* O5Pb2Tl2Zr [C2/m]: r²SCANh computed lowest direct bandgap 1.94 eV, bandgap calculated with spin–orbit coupling (SOC) 1.84 eV, ρ 9.22 g/cm^3, decomposition energy (negative if stable) 58 meV atom⁻¹
* GdYO2Se [P3m1]: DFT-r2SCAN total magnetic moment per atom 0.00 Bohr magnetons per atom
* GaN [P42/mnm]: DFT-r2SCAN r2SCAN phonon thermal conductivity in the a direction at 300 K from Boltzmann transport theory 137.93 W m-1 K-1, lattice thermal conductivity along the b axis at 300 K (BTE, r2SCAN) 137.93 W m-1 K-1, c-axis lattice thermal conductivity at 300 K from the Boltzmann transport equation with r2SCAN 197.92 W m-1 K-1, r2SCAN BTE mean free path Λ50 at 50% thermal conductivity accumulation at 300 K 756.7 nm, mean κ_lat at 300 K with no phonon–isotope scattering (r2SCAN phonon BTE) 169.94 W m-1 K-1, Γ_4ph/Γ_total of heat-carrying phonons at 300 K (r2SCAN, BTE) 4.7 %; vs measured: GaN (P63mc): thermal conductivity 200 W/(m K) (single crystal, 1e+18 carriers per cm³, in the basal plane, 298 K, n-type, laser flash), thermal conductivity 200 W/(m K) (along c)
* ordered W0.5Mo0.5S2 [Pmmn], temperature: 300: r²SCAN+rVV10 c-axis lattice thermal conductivity at 300 K from the Boltzmann transport equation with r2SCAN 72.83 W m-1 K-1, ΔκL/κL from natural to isotopically pure composition (r2SCAN+vdW, 300 K) 11.6 %
* CNScZr [R3m]: DFT-r2SCAN total magnetic moment per atom 0.00 Bohr magnetons per atom
* AsCaLiO4 [P31c]: DFT-r2SCAN minimum principal piezoelectric strain coefficient for a field along the polar axis -0.6 pC/N, highest piezoelectric coupling k² for thickness-shear vibration 5.3 %, largest thin-film transverse piezoelectric coefficient e31,f 0.56 C/m², max. harvester FoM e31,f²/ε 3.4 GPa
* Cl2HP5Pt5S5 [Cc]: Meep, on r²SCAN with the gap of HSE06 WGP extinction ratio at 248 nm 58.1 dB, TM transmittance of the wire-grid polarizer at 248 nm 41 %
* AlCu3 [I4/mmm]: G0W0@r²SCAN hot-electron lifetime at 2 eV (G0W0) 19.1 fs, G0W0 electron inelastic mean free path at 2 eV 18.9 nm, G0W0 electron inelastic mean free path at 5 eV 4.3 nm, G0W0 hole lifetime at 2 eV 22.1 fs, G0W0 hole inelastic mean free path at 2 eV 5.1 nm
* Zn4Sn3O10 [P-1]: DFT-r2SCAN bulk elastic modulus 124 GPa
* cubic GeMg2: DFT-HSE06 cell volume per atom 21.6 Å3/atom
* Ca6O12Pd3Sr [P2/c], (11-1)-oriented surface: DFT-r2SCAN ionization potential (IP) 3.87 eV
* Nb2NiO6 [P42/mnm]: r²SCAN+U E_form -2.62 eV atom⁻¹
* Al2O13Si2SnTi2 [P312], temperature: 300: DFT-r2SCAN c-axis lattice thermal conductivity at 300 K from the Boltzmann transport equation with r2SCAN 10.84 W m-1 K-1
* Ga4N4OZn [P3m1]: DFT-r2SCAN ρ 6.01 g/cm^3, decomposition energy (negative if stable) 5 meV atom⁻¹, cohesive energy Ec 4.30 eV atom⁻¹
* GaLiO6SbTl [R3]: r²SCAN+rVV10 ρ 7.60 g/cm^3, decomposition energy (negative if stable) 72 meV atom⁻¹, cohesive energy Ec 4.33 eV atom⁻¹
* CoHNi2Ti [P4/mmm]: DFT-r2SCAN total magnetic moment per atom 0.00 Bohr magnetons per atom